* Zn5Sc4Lu2Si [C2/m, #12]: PBEsol ΔEf -0.43 eV per atom
* Co5B2P [Fmmm], Pd substituting for Co (4-fold site), 1 in 20: SevenNet-0 (machine-learned potential) energy of substitution 1.47 eV
* Hg2SiTe4 [I-4, #82], Zn-on-Hg substitution (Zn_{Hg}) (site 2 of 2), substituted fraction x = 1/10: DD-r2SCANH calculated largest gap near EF 1.335 eV, calculated energy of the lowest unoccupied state relative to the highest occupied state 1.335 eV
* Sn2Sc5Sb [I4/mcm, #140], neutral vacant Sc site (Va_{Sc}) (14-fold site), 32-atom cell, chemical potentials of the pure elements: HSE06 (remark: doubtful: it includes the strain energy of another functional's geometry) formation energy 1.59 eV
* FeNbF6 [Fm-3m], In substituting for Nb, 1 in 4: r2SCAN (remark: doubtful: the run may have ended in a false, metastable or unconverged electronic or spin state) N(E) within ~0.4 eV of EF 0.342 states/eV per atom, spin polarization P close to the Fermi level -99.71 %
* Al3Ag5 [C2/m, #12], (100)-oriented surface, 13.9 Å slab: PBEsol γ_surf 0.98 J/m2
* CuPSe [Pnma, #62], (001)-oriented surface, 10.7 Å slab: PBEsol γ_surf 1.12 J/m2
* Ga5In2GeP2Sb6 [P1, #1], dopants close together: MACE-MPA-0 (machine-learned potential) energy of the pair relative to the two isolated defects 0.030 eV
* CaRu2Ga3 [Cmcm], (110) surface, 12.1 Å film: LDA N(E) within ~0.2 eV of EF 0.583 states/eV per atom
* U2RuGa8 [P4/mmm], In substituting for Ga (site 2 of 3), 12.5% In: PBEsol (remark: not the ground state) N(E) within ~0.4 eV of EF 1.204 states/eV per atom, spin polarization P close to the Fermi level 39.30 %, total spin moment ms of the cell 3.715 Bohr magnetons, largest atomic spin magnetic moment 1.675 Bohr magnetons
* Sc4Co2Cu [R-3m], (0001) surface, 14.1 Å film: PBEsol γ_surf 1.13 J/m2
* Pt2IrS6 [C2/m, #12], freestanding sheet, 1 ML: r2SCAN+D3(BJ) energy of cleavage 0.49 J/m2